DFT results

HSE06, on the structure from r2SCAN+U predicts that monoclinic Ca2NiWO6 (P21/c, No. 14) has a high-frequency dielectric constant (HSE06) of 4.40. r2SCAN+rVV10 gives In2SiTe6 (C2/c) a theoretical density of 5.04 g cm⁻³, a formation energy ΔE_cp relative to the most competing phases of 121 meV/atom and an E_coh of 2.96 eV atom⁻¹. HSE06 gives monoclinic Ag2SiS3 (Cc, No. 9) a calculated direct gap E_g^dir of 2.56 eV and a calculated E_gap with SO coupling of 2.48 eV. r²SCAN gives rock-salt BaO (Fm-3m) a high-frequency dielectric constant ε_∞ (r2SCAN) of 3.89. In the lab, it shows an electronic permittivity of 4 (square of refractive index). r²SCAN predicts that monoclinic PrPd3Sb2 (C2/m, No. 12) has an intermediate principal plasma energy normalized to the largest of 0.73, a flat-surface solar absorptance of 46 %, a daylight transmittance at a film thickness of 10 nm of 33 %, a plasmonic quality factor −ε_1/ε_2 at 633 nm of 0.01, a R(633 nm) of 48 % and a reflectance difference between polarizations at 633 nm of 7 points. r²SCAN gives monoclinic TmMoO4 (C2/c, No. 15) a shear modulus G of 78 GPa and a Young's modulus of 205 GPa. r²SCAN predicts that hexagonal Y2O2S (P-3m1) has a theoretical density of 4.88 g cm⁻³, a formation energy ΔE_cp relative to the most competing phases of -103 meV/atom and an E_coh of 6.88 eV atom⁻¹. In experiments on it, the density is 4.86 g/cm³. r2SCAN+rVV10 predicts that NaCd4O5 (Immm) has an atomic volume of 12.6 A^3/atom. r2SCAN's bands fitted to HSE06's (with spin-orbit coupling) gives wurtzite-stannite Cu2HgGeS4 (temperature: 300, bands: hse06, carriers: holes, doping: 19) a HSE06+SOC band gap of the bands used of 1.18 eV. r2SCAN+U predicts that a (023)-oriented post-perovskite ferric oxide surface (Cmcm, No. 63) (remark: may be polar) has a surface energy γ of 0.98 J/m^2. As measured, Fe2O3 (haematite, R-3c) has a mean surface energy of 1.357 J/m² (surface free energy in vacuo). r²SCAN predicts that orthorhombic YZr2Sn (Cmcm, No. 63) has an a* − b* of -7.7. HSE06 gives monoclinic Ga3BN4 (Cm, No. 8) an atomic volume of 9.9 A^3/atom. r2SCAN, with independent particles gives tetragonal NaMg9Ag2 (I41/amd, No. 141) a film k at 365 nm of 2.89 and a refractive index n of the film at 365 nm of 0.56. r2SCAN+U gives Mo2Si4O7(PO4)4 (P-1) (remark: without scattering by spins) a κ_L along a at 300 K (BTE, r2SCAN+U) of 2.92 W/m·K, a b-axis κ_L at 300 K from the phonon BTE with r2SCAN+U of 1.30 W/m·K, a κ_L along c at 300 K (r2SCAN+U, phonon BTE) of 1.66 W/m·K, a largest principal value of the r2SCAN+U BTE lattice thermal conductivity tensor at 300 K of 2.93 W/m·K and an average κ_L at 300 K without isotope scattering (r2SCAN+U, phonon BTE) of 1.90 W/m·K. r2SCAN+U+rVV10 predicts that trirutile Cr2WO6 has a min. optical phonon freq. of 96 cm^-1. Boltzmann equation in the hybrid HSE06 gives rhombohedral BaHf(BO3)2 (R-3c, No. 167) a wave-like tunneling fraction of κ_L at 300 K from the Boltzmann transport equation with HSE06 of 13.20 % and a HSE06 average phonon linewidth-to-frequency ratio at 300 K of 3.2 %.